First-principles data

When the Si-vacancy pair (Si$_{\mathrm{Al}}$–Va$_{\mathrm{Al}}$) in wurtzite AlN (Q = 0, S = 1, ~C1) is calculated with DD-PBE0 on HSE06 geometries, the summed spin population Σρ(Al) is 0.02 electrons, the summed spin population Σρ(N) is 1.99 electrons and the summed spin population Σρ(Si) is 0.00 electrons.

We ran r2SCAN on HSE06 geometries on Mg on Al's site next to Mg on Al's site in α-Al2O3 (space group R-3c) (charge 0, spin 1, about Ci symmetry) and found that its summed spin population Σρ(Al) is -0.03 electrons, its summed spin population Σρ(Mg) is 0.00 electrons and its summed spin population Σρ(O) is 2.02 electrons.

We ran PBEsol on HSE06 geometries on the Al-Cl pair (Al$_{\mathrm{Zr}}$–Cl$_{\mathrm{O}}$) in monoclinic ZrO$_{2}$ (space group P2$_{1}$/c, #14) (defect charge -1, S = 1/2, O position (3 × Zr, d$_{avg}$ = 2.09 Å), ~C1 point symmetry) and found that its summed spin population Σρ(Al) is 0.00 electrons, its summed spin population Σρ(Cl) is 0.01 electrons, its summed spin population Σρ(O) is 0.31 electrons and its summed spin population Σρ(Zr) is 0.68 electrons.

We ran PBEsol on HSE06 geometries on Al on Hf's site next to Sn on Hf's site in monoclinic HfO2 (space group P21/c) (charge 0, spin 1/2, about C1 symmetry) (remark: a lower, rearranged state exists) and found that its summed spin population Σρ(Al) is -0.01 electrons, its summed spin population Σρ(Hf) is -0.02 electrons, its summed spin population Σρ(O) is 1.04 electrons and its summed spin population Σρ(Sn) is -0.01 electrons.

We ran PBEsol on HSE06 geometries on the Al-B pair (Al$_{\mathrm{Si}}$–B$_{\mathrm{Si}}$) in sinoite (Si$_{2}$N$_{2}$O) (q = -1, S = 1/2, approximately C1 symmetry) and found that its summed spin population Σρ(Al) is 0.00 electrons, its summed spin population Σρ(B) is -0.01 electrons, its summed spin population Σρ(N) is 0.87 electrons, its summed spin population Σρ(O) is 0.12 electrons and its summed spin population Σρ(Si) is 0.02 electrons.

We ran PBEsol on HSE06 geometries on the Al-Ge pair (Al$_{\mathrm{La}}$–Ge$_{\mathrm{La}}$) in hexagonal La$_{2}$O$_{3}$ (space group P$\bar{3}$m1, #164) (q = 0, S = 1/2, approximately C1 symmetry) (remark: this charge is never the stable one) and found that its summed spin population Σρ(Al) is 0.01 electrons, its summed spin population Σρ(Ge) is 0.45 electrons, its summed spin population Σρ(La) is 0.06 electrons and its summed spin population Σρ(O) is 0.49 electrons.

We ran PBEsol on HSE06 geometries on Al on Sn's site next to Ta on Sn's site in rutile SnO2 (space group P42/mnm) (charge +1, spin 1/2, about Cs symmetry) and found that its summed spin population Σρ(Al) is -0.01 electrons, its summed spin population Σρ(O) is 1.03 electrons, its summed spin population Σρ(Sn) is -0.03 electrons and its summed spin population Σρ(Ta) is 0.00 electrons.